tetragonal NbMo11Al4 (space group No. 121), neutral Nb_Mo center (site 3 of 3), 32-atom simulation cell, with respect to the elemental phases
functional: DFT-r2SCAN
defect formation energy: -0.14 eV

cubic InGa6AlN8 (space group No. 216), neutral In_i center, 32-atom simulation cell, with respect to the elemental phases
functional: DFT-PBEsol
defect formation energy: 9.33 eV

orthorhombic WMoSe2Te2 (space group No. 25), neutral V_Mo center (next to 4 Se and 2 Te), 24-atom simulation cell, with respect to the elemental phases
functional: optB88-vdW
defect formation energy: 3.87 eV

tetragonal La2Pd3IrSn4 (space group No. 115), neutral V_La center, 30-atom simulation cell, with respect to the elemental phases
functional: DFT-r2SCAN
defect formation energy: 4.20 eV

tetragonal TaNbW4Mo2 (space group No. 115), neutral V_W center (site 1 of 3), 32-atom simulation cell, with respect to the elemental phases
functional: DFT-HSE06
remark: doubtful: it includes the strain energy of another functional's geometry
defect formation energy: 5.98 eV

trigonal FeCoAl (space group No. 156), neutral V_Co center (14-fold site), 36-atom simulation cell, with respect to the elemental phases
functional: DFT-HSE06
remark: doubtful: it includes the strain energy of another functional's geometry
defect formation energy: 1.05 eV

trigonal La3AgAl3Ge2 (space group No. 157), neutral Ag_Al center, 27-atom simulation cell, with respect to the elemental phases
functional: PET-OMAD-S (machine-learned potential)
defect formation energy: -0.43 eV

orthorhombic La2Cu3Ge (space group No. 69), neutral V_Ge center, 36-atom simulation cell, with respect to the elemental phases
functional: r2SCAN+D3(BJ)
defect formation energy: 2.38 eV

tetragonal RuCo2AlC (space group No. 123), neutral V_C center, 30-atom simulation cell, with respect to the elemental phases
functional: DFT-PBEsol
defect formation energy: 0.34 eV

Ga4N2AsSb (space group P-4m2), neutral Ga-on-Sb antisite, 32-atom cell, from the pure elements
functional: r2SCAN+SOC
remark: doubtful: it includes the strain energy of another functional's geometry
defect formation energy: -0.53 eV

Nb4Sn3 (space group I4/mmm), neutral Sn vacancy (14-fold site), 35-atom cell, Nb-rich
functional: DFT-PBEsol
remark: doubtful
defect formation energy: 1.96 eV

tetragonal MgYAu2 (space group No. 123), neutral V_Au center, 32-atom simulation cell, with respect to the elemental phases
functional: TM
defect formation energy: 1.64 eV

tetragonal TiNb4C4 (space group No. 87), neutral Nb_Ti center, 36-atom simulation cell, with respect to the elemental phases
functional: DFT-r2SCAN
defect formation energy: 0.69 eV

orthorhombic Rb4AuBr3 (space group No. 65), neutral V_Rb center (next to 1 Au and 5 Br), 32-atom simulation cell, with respect to the elemental phases
functional: PET-OMat-S+D3(BJ) (machine-learned potential)
defect formation energy: 2.69 eV

tetragonal TaPd9Ga2 (space group No. 123), neutral V_Ta center, 48-atom simulation cell, with respect to the elemental phases
functional: DFT-HSE06
remark: doubtful: it includes the strain energy of another functional's geometry
defect formation energy: 3.77 eV

tetragonal Ba3Ti2O6 (space group No. 139), neutral V_Ti center, 44-atom simulation cell, with respect to the elemental phases
functional: GAM
remark: doubtful: it includes the strain energy of another functional's geometry
defect formation energy: 0.77 eV

triclinic Ca3RhZn3 (space group No. 2), neutral V_Zn center (7-fold site), 28-atom simulation cell, with respect to the elemental phases
functional: SG4
remark: doubtful: it includes the strain energy of another functional's geometry
defect formation energy: 0.55 eV

Heusler ZrAu2In (space group Fm-3m), neutral In vacancy, 32-atom cell, from the pure elements
functional: DFT-PBEsol
defect formation energy: 0.87 eV

orthorhombic Cd7ZnS8 (space group No. 44), neutral V_Cd center (site 4 of 4), 32-atom simulation cell, with respect to the elemental phases
functional: DFT-r2SCAN
defect formation energy: 3.31 eV

triclinic SrBiAsO5 (space group No. 2), neutral V_Sr center, 32-atom simulation cell, with respect to the elemental phases
functional: PET-OMat-S+D3(BJ) (machine-learned potential)
defect formation energy: 10.36 eV

tetragonal Ba4Mg3Zn (space group No. 123), neutral Zn_Mg center (next to 8 Ba and 6 Mg), 32-atom simulation cell, with respect to the elemental phases
functional: r2SCAN+SOC
remark: doubtful: it includes the strain energy of another functional's geometry
defect formation energy: -0.12 eV

trigonal Hf5Se7Te3 (space group No. 156), neutral V_Te center (site 3 of 3), 45-atom simulation cell, with respect to the elemental phases
functional: PET-OMAD-S (machine-learned potential)
remark: doubtful: it includes the strain energy of another functional's geometry
defect formation energy: 2.28 eV

triclinic Hf3Zr2S6Te4 (space group No. 1), neutral V_Te center (site 3 of 4), 30-atom simulation cell, with respect to the elemental phases
functional: HSE06+D3(BJ)
remark: doubtful: it includes the strain energy of another functional's geometry
defect formation energy: 3.53 eV

monoclinic CsRbAg2ZrTe4 (space group No. 3), neutral V_Ag center (site 2 of 2), 36-atom simulation cell, with respect to the elemental phases
functional: DFT-r2SCAN
defect formation energy: 1.29 eV